First-principles data

| formula | space group | method | ν (Hill average) |
|---|---|---|---|
| strontium titanium fluoride (SrTiF6) | Fm-3m, cubic | PBEsol | 0.335 |